First-principles data

1. AlB7N4P4 (space group Cm), sheet, 2 layers: HSE06+D3(BJ) calculated Eg 0.00 eV
2. BaCu2GaS4 (space group I-42m), (100) surface, 15.8 Å film: r2SCAN+D3(BJ)-ATM+SOC (remark: doubtful: the cell's symmetry or starting geometry may have kept it from a lower structure) DOS near EF (about ±0.2 eV) 0.605 states/eV per atom
3. cubic CrIr3 (space group Pm-3m, no. 221), substitutional Ru on the Ir site, 1 in every 24 substituted: PET-OMat-S (machine-learned potential) energy of substitution 0.29 eV
4. MnPt5 (space group C2/m), neutral Mn-on-Pt antisite (site 3 of 3), 36-atom cell, Mn-rich: PBEsol E_f -0.88 eV
5. tetragonal Yb2SnGe2 (space group P4/mbm, no. 127), neutral Sn vacancy, 30-atom host supercell, chemical potentials taken from the elemental phases: r²SCAN (remark: doubtful) E_f 0.86 eV
6. Ca2AsH (space group Cmcm): optB88-vdW calculated largest energy gap near the Fermi level 1.075 eV, calculated HOMO-LUMO gap 1.075 eV
7. AgPS (space group Pnma), (100) surface, 11.8 Å film: optB88-vdW ionization potential (IP) 4.66 eV
8. monoclinic Ta3Si5C8 (space group Pm, no. 6), substitutional In on the Si site (site 3 of 5), 1 in every 10 substituted: PBEsol DOS near EF (about ±0.4 eV) 0.339 states/eV per atom
9. delta-AuSn, substitutional Fe on the Au site, 1 in every 16 substituted: PBEsol energy of substitution 0.95 eV
10. monoclinic Al2PAs (space group C2/m, no. 12), neutral P vacancy, 32-atom host supercell, chemical potentials taken from the elemental phases: LDA (remark: doubtful: it includes the strain energy of another functional's geometry) E_f 1.83 eV
11. Ti8CN4 (space group R-3m), neutral Ti vacancy (3-fold site), 26-atom cell: rMS-RPBEl DOS near EF (about ±0.4 eV) 0.473 states/eV per atom
12. (010) monoclinic Pb4S3Se surface (space group P2_1/m, no. 11), film thickness 4.2 Å: HISS+SOC calculated minimum direct energy gap 2.304 eV
13. tetragonal Sr2AuZn4Al3 (space group P-4m2, no. 115), neutral Sr vacancy, 40-atom host supercell, chemical potentials taken from the elemental phases: MACE-MPA-0 (machine-learned potential) E_f 2.90 eV
14. trigonal TaWMo2C4 (space group P3m1, no. 156), substitutional P on the C site (next to 3 Ta and 3 W), 1 in every 16 substituted: PBEsol energy of substitution 0.49 eV
15. cubic KLaTa2O6 (space group Fm-3m, no. 225): MACE-MPA-0 (machine-learned potential) B0 195 GPa
16. IrPtSi (space group F-43m), (110) surface, 9.9 Å film: HSE06 DOS near EF (about ±0.2 eV) 0.306 states/eV per atom
17. CoPt2Ni, (100) film, about 9 Å thick ({110} on the underlying tetragonal axes), with Sn for the outermost Pt: HSE06 DOS near EF (about ±0.2 eV) 0.276 states/eV per atom, spin polarisation near the Fermi level 5.66 %, highest spin moment of any atom 2.371 Bohr magnetons
18. orthorhombic SnSiO4 (space group Cmmm, no. 65), substitutional Ge on the Si site, 1 in every 4 substituted: PET-OMat-S (machine-learned potential) energy of substitution 2.53 eV
19. tetragonal AuAg2In (space group I-4m2, no. 119): r²SCAN a 4.264 Å, c 8.070 Å, mass density 11.94 g/cm^3, average distance from each atom to its closest neighbor 2.935 Å, separation of the closest pair of atoms 2.935 Å
20. (110) orthorhombic HfZrCoNi surface (space group Amm2, no. 38), film thickness 6.3 Å: vdW-DF2 DOS near EF (about ±0.2 eV) 0.948 states/eV per atom
21. monoclinic Ga6Al2N5P3 (space group Pm, no. 6), neutral Ga vacancy (site 4 of 6), supercell of 32 atoms: r²SCAN calculated HOMO-LUMO gap 0.000 eV
22. Ga3Se4 (space group P-43m), neutral Se vacancy, 28-atom cell, Se-rich: PET-OMat-S (machine-learned potential) E_f -0.26 eV
23. 2H-tungsten diselenide, substitutional Al on the W site, 1 in every 8 substituted: r2SCAN+D3(BJ) energy of substitution 2.60 eV
24. orthorhombic Y3GaSi3 (space group Imm2, no. 44), neutral Ga-on-Si antisite defect (3-fold site), supercell of 35 atoms: r²SCAN average outward displacement of the defect's nearest neighbors 0.012 Å, maximum host-atom displacement 0.027 Å
25. (11-20) rhombohedral Pt2NiAg surface (space group R-3m, no. 166), film thickness 8.2 Å: r2SCAN+rVV10 DOS near EF (about ±0.2 eV) 0.678 states/eV per atom, spin polarisation near the Fermi level -53.38 %, highest spin moment of any atom 1.216 Bohr magnetons
26. tetragonal Rh4InSn6 (space group I-42m, no. 121): PET-MAD-S 1.6 (machine-learned potential) enthalpy of formation -0.40 eV atom⁻¹
27. monoclinic Sc2AlNbO7 (space group Cm, no. 8), neutral Nb-on-Sc antisite defect, 33-atom host supercell, chemical potentials taken from the elemental phases: HSE06 E_f 4.44 eV
28. (10-10) hexagonal Zr6GeBi2 surface (space group P-62m, no. 189), film thickness 6.6 Å: LDA (remark: doubtful: the average over energy may be far from the value at the Fermi level itself, and can even change the other way) DOS near EF (about ±0.2 eV) 1.073 states/eV per atom
29. monoclinic ZrFe10Si2 (space group C2/m, no. 12): r²SCAN DOS near EF (about ±0.4 eV) 0.535 states/eV per atom, spin polarisation near the Fermi level -17.86 %, highest spin moment of any atom 2.844 Bohr magnetons
30. trigonal Pt5Se8Te2 (space group P3m1, no. 156): r2SCAN+D3(BJ) a 3.800 Å, c 25.82 Å
31. triclinic Si2SeS (space group P1, no. 1): r2SCAN+rVV10 mean nearest-neighbour (NN) distance of sulfur for a coordination number of 2 2.155 Å
32. TaTiCo4Al10 (space group C2/m): LDA (remark: doubtful: it includes the strain energy of another functional's geometry) enthalpy of formation -0.19 eV atom⁻¹